Computed values

the reaction AlCpCl* → AlCl* + (Cp)* on Al-terminated D023-ZrAl3(110) was studied in RPBE//rev-vdW-DF2, where its E_TS − E_IS, with the adsorbed reactant as initial state equals 0.32 eV. the reaction Co(CH2CHCH2)(CO)3* → Co(CH2CHCH2)(CO)2* + CO* on Si-terminated CoSi2(111) precovered with 2.7 N(CH3)2 per nm² (1.49 nm² cell) was studied in rev-vdW-DF2 (remark: this method missed its lab check on clean surfaces' barriers; the path may rise further; only an estimate, as no saddle converged), where its E_TS − E_IS, with the adsorbed reactant as initial state equals 0.37 eV. the reaction Rh(CH2CHCH2)(CO)2* → Rh(CO)2* + CH2CHCH2* on Si-terminated MnP-type RhSi(011) (axes b < a < c) precovered with 7.6 I per nm² (1.58 nm² cell) was studied in RPBE//rev-vdW-DF2 (remark: an adsorbed state may be short-lived; the surface itself rearranges; the layer rearranges into a higher form than its reference, and a lower one may exist; only an estimate, as no saddle converged; the reactant is unbound in this method, so this means little), where its E_TS − E_IS, with the adsorbed reactant as initial state equals 4.10 eV. Within optB88-vdW//rev-vdW-DF2, the reaction Hf(cyclo[CCHCHCHCH])CpCl* → Hf(cyclo[CCHCHCHCH])(Cp)* + Cl* on Hf/N-terminated HfN(100) (remark: the same calculation in rev-vdW-DF2 missed its lab check) is found to have an E_TS − E_IS, with the adsorbed reactant as initial state of 0.97 eV. the reaction BH3* → BH2* + H* on Mo(110) precovered with 2.7 N(CH3)2 per nm² (1.12 nm² cell) was studied in RPBE//rev-vdW-DF2, where its E_TS − E_IS, with the adsorbed reactant as initial state equals 0.26 eV, its activation barrier for the back reaction starting from separately adsorbed products equals 0.53 eV and its change in apparent activation energy relative to the clean surface, both measured from the gas phase equals -0.08 eV. Within RPBE//rev-vdW-DF2, AlClI* → AlI* + Cl* on Al/Cu-terminated θ-CuAl2(101) (remark: the surface itself rearranges) is found to have an E_TS − E_IS, with the adsorbed reactant as initial state of 0.34 eV. the dissociation of adsorbed N(CH3)2 into adsorbed CH3NCH2 and H on the C-covered, Si-terminated Mo3Si(110) surface (8.9 C nm⁻²) (1.35 nm² cell) was studied in rev-vdW-DF2 (remark: this method missed its lab check on clean surfaces' barriers; the surface itself rearranges; the barrier may be too high, as the path starts above the reactants' lowest state; the layer rearranges into a higher form than its reference, and a lower one may exist; may include a further rebuilding of the surface), where its E_TS − E_IS, with the adsorbed reactant as initial state equals 1.46 eV and its activation barrier for the back reaction starting from separately adsorbed products equals 0.94 eV. Within optB88-vdW//rev-vdW-DF2, the reaction Al(C2H5)(acac)* → Al(acac)* + C2H5* on Al-terminated Ni2Al3(10-11) (acac: acetylacetonate) (remark: the same calculation in rev-vdW-DF2 missed its lab check; the saddle has no imaginary mode on a rigid slab) is found to have an E_TS − E_IS, with the adsorbed reactant as initial state of 0.87 eV. Within RPBE//rev-vdW-DF2, the reaction Rh(hfac)(CO)2* → Rh(CF3C(O)CC(CF3)O)(CO)2* + H* on Rh(211) precovered with 10.1 H per nm² (1.78 nm² cell, hfac: hexafluoroacetylacetonate) (remark: the barrier may be far too high, as the path may not begin at the reactant's lowest pose; the reactant is unbound in this method, so this means little) is found to have an E_TS − E_IS, with the adsorbed reactant as initial state of 1.03 eV. the reaction Ru(CH2CHCHCH2)(PhEt)* → Ru(PhEt)* + CH2CHCHCH2* on Ru(0001) precovered with 0.6 PhEt per nm² (1.59 nm² cell, PhEt: ethylbenzene) was studied in r²SCAN+rVV10//rev-vdW-DF2 (remark: the same calculation in rev-vdW-DF2 missed its lab check on clean surfaces' barriers; a bond is so stretched that an adsorbate may be little more than its pieces; the barrier may be far too high, as the path may not begin at the reactant's lowest pose; DFT didn't follow the whole path), where its E_TS − E_IS, with the adsorbed reactant as initial state equals 0.77 eV. the reaction Ti(NH3)CpCl* → TiCpCl* + NH3* on N/Ti-terminated TiN(100) was studied in rev-vdW-DF2 (remark: this method missed its lab check), where its E_TS − E_IS, with the adsorbed reactant as initial state equals 0.09 eV. Within RPBE//rev-vdW-DF2, the dissociation of adsorbed SiCl2I into adsorbed SiCl2 and I on the Si/Ti-terminated Ti5Si3(0001) surface (remark: the program warned about an electronic state) is found to have an E_TS − E_IS, with the adsorbed reactant as initial state of 0.65 eV.